Calculated properties

SiO<sub>2</sub> (amorphous, surface OH: 4.1 nm⁻²), band of the bend of OH bonded to Si (mixed with the Si-O stretch of OH bonded to Si; the highest in wavenumber of 3 such; one mode per cell) at the reacting site after the step O-H* + O-MoCl4* → (O)2MoCl3* + HCl (earlier: MoCl5 binds at O-H and loses Cl as HCl), cell area 1.5 nm² / rev-vdW-DF2 (remark: such values missed their lab check in r2SCAN+rVV10; one small patch, and a learned potential made the glass; another conformer than in r2SCAN+rVV10; the product may have lower forms) / harmonic wavenumber: 881 cm-1